First-principles data

compound, symmetry, method, remark, highest zone-center phonon frequency [cm⁻¹]
SrCaV2O6, Pmc21, PBEsol+U, without LO-TO splitting, 774
GaRh₅Mg₂B₂, P4/mbm, r2SCAN, without LO-TO splitting, 542
SrZrO₃ (strontium zirconate), R-3c, r2SCAN, has imaginary modes; without LO-TO splitting, 801
MnPF, P-1, r2SCAN, without LO-TO splitting, 422
RhF₄ (rhodium tetrafluoride), Fdd2, PBEsol+U, without LO-TO splitting, 680
PbSr₃F₈, I4/mmm, r2SCAN, without LO-TO splitting, 350
ZnSr₃O₄, Cmmm, r2SCAN, has imaginary modes; without LO-TO splitting, 497
LaTa(PO4)2(SO4), Cc, r2SCAN, without LO-TO splitting, 1311
gamma-stannous fluoride, -, r2SCAN, without LO-TO splitting, 451
Zn₂Nb₄C, Fd-3m, r2SCAN, has imaginary modes; without LO-TO splitting, 595
Re₂MgSr₄O₁₂, R-3m, r2SCAN, has imaginary modes; without LO-TO splitting, 869
Tb₂GeB₂O₈, Pbcn, r2SCAN, without LO-TO splitting, 1152